First-principles data

Within r²SCAN-D4//ωB97X-D3(BJ), gaseous GeH(OH)2 (name: hydridodihydroxogermanium) (remark: not checked against measurements) is found to have a first vertical ionization energy of 8.59 eV, an adiabatic IP of 7.57 eV, an EA_vert of 0.97 eV, an adiabatic electron affinity (AEA) of 1.80 eV and a vertical detachment energy of the anion of 2.44 eV.
gaseous SiCl3(OiPr) (name: trichloro(isopropoxy)silane) was studied in ωB97M-V//ωB97X-D3(BJ) (remark: not checked against measurements), where its first vertical ionization energy equals 10.91 eV, its adiabatic IP equals 10.10 eV, its adiabatic electron affinity (AEA) equals 0.32 eV and its vertical detachment energy of the anion equals 2.51 eV.
Within CCSD(T)//ωB97X-D3(BJ), gaseous SiH2(nPr) (name: dihydrido(propyl)silicon) (remark: not checked against measurements) is found to have a first vertical ionization energy of 7.98 eV, an adiabatic IP of 6.96 eV, an EA_vert of 0.69 eV and a vertical detachment energy of the anion of 1.72 eV.
gaseous ScH3 (name: scandium trihydride) was studied in PBE0-D3(BJ)//ωB97X-D3(BJ) (remark: not checked against measurements), where its first vertical ionization energy equals 9.81 eV, its adiabatic ionization energy (AIE) including structural rearrangement of the cation equals 7.20 eV, its EA_vert equals 0.71 eV, its adiabatic electron affinity (AEA) equals 0.94 eV and its vertical detachment energy of the anion equals 1.12 eV.
gaseous InCl2(dmae) (name: dichloro(2-dimethylaminoethoxo)indium) was studied in B2GP-PLYP-D3(BJ)//ωB97X-D3(BJ) (remark: not checked against measurements), where its first vertical ionization energy equals 9.62 eV, its adiabatic ionization energy (AIE) including structural rearrangement of the cation equals 8.66 eV, its adiabatic electron affinity (AEA) equals 1.17 eV and its vertical detachment energy of the anion equals 2.42 eV.
gaseous B(NH2)3 (name: triaminoborane) was studied in r²SCAN-D4//ωB97X-D3(BJ) (remark: this method's mean absolute error is over its lab check's limit), where its first vertical ionization energy equals 8.62 eV.
gaseous Te2 (name: ditellurium) was studied in PBE0-D3(BJ)//ωB97X-D3(BJ) (remark: not checked against measurements), where its first vertical ionization energy equals 8.18 eV, its adiabatic IP equals 8.20 eV, its EA_vert equals 1.95 eV and its vertical detachment energy of the anion equals 2.11 eV.
Within r²SCAN-D4//ωB97X-D3(BJ), gaseous HfI(NMe2)2 (name: bis(dimethylamido)iodohafnium) (remark: not checked against measurements) is found to have a first vertical ionization energy of 6.14 eV, an adiabatic IP of 5.94 eV and an adiabatic electron affinity (AEA) of 0.37 eV.
gaseous GeCl3(OEt) (name: trichloro(ethoxy)germane) was studied in PBE0-D3(BJ)//ωB97X-D3(BJ) (remark: not checked against measurements), where its first vertical ionization energy equals 10.68 eV, its EA_vert equals 0.24 eV, its adiabatic electron affinity (AEA) equals 1.65 eV and its vertical detachment energy of the anion equals 3.30 eV.
gaseous Sn(OtBu)2 (name: bis(tert-butoxo)tin) was studied in B2GP-PLYP-D3(BJ)//ωB97X-D3(BJ) (remark: not checked against measurements), where its first vertical ionization energy equals 8.88 eV, its adiabatic IP equals 8.52 eV, its EA_vert equals 0.31 eV, its adiabatic electron affinity (AEA) equals 0.61 eV and its vertical detachment energy of the anion equals 0.89 eV.
Within ωB97M-V//ωB97X-D3(BJ), gaseous ZrH3Cl (name: chlorotrihydridozirconium) (remark: not checked against measurements) is found to have a first vertical ionization energy of 11.12 eV, an adiabatic ionization energy (AIE) including structural rearrangement of the cation of 8.29 eV, an EA_vert of 0.86 eV, an adiabatic electron affinity (AEA) of 1.20 eV and a vertical detachment energy of the anion of 1.47 eV.
Within B2GP-PLYP-D3(BJ)//ωB97X-D3(BJ), gaseous Pt(PF3)3 (name: tris(trifluorophosphine)platinum) (remark: not checked against measurements) is found to have a first vertical ionization energy of 9.81 eV, an adiabatic IP of 8.48 eV, an EA_vert of 1.32 eV, an adiabatic electron affinity (AEA) of 1.72 eV and a vertical detachment energy of the anion of 2.10 eV.
Within B2GP-PLYP-D3(BJ)//ωB97X-D3(BJ), gaseous LaCl2(OMe) (name: dichloro(methoxo)lanthanum) (remark: not checked against measurements) is found to have a first vertical ionization energy of 10.33 eV, an adiabatic IP of 9.47 eV, an EA_vert of 0.95 eV, an adiabatic electron affinity (AEA) of 1.03 eV and a vertical detachment energy of the anion of 1.16 eV.
Within r²SCAN-D4//ωB97X-D3(BJ), gaseous 1,4-C6H4(NH2)2 (name: 1,4-diaminobenzene) (remark: this method's mean absolute error is over its lab check's limit) is found to have a first vertical ionization energy of 6.89 eV.
gaseous AlClBr (name: bromochloroaluminium) was studied in ωB97M-V//ωB97X-D3(BJ) (remark: not checked against measurements), where its first vertical ionization energy equals 8.56 eV, its EA_vert equals 1.95 eV, its adiabatic electron affinity (AEA) equals 2.51 eV and its vertical detachment energy of the anion equals 2.99 eV.
Within ωB97M-V//ωB97X-D3(BJ), gaseous CuCp(C2H4) (name: (cyclopentadienyl)(ethylene)copper) (remark: not checked against measurements) is found to have a first vertical ionization energy of 7.50 eV and an adiabatic IP of 7.31 eV.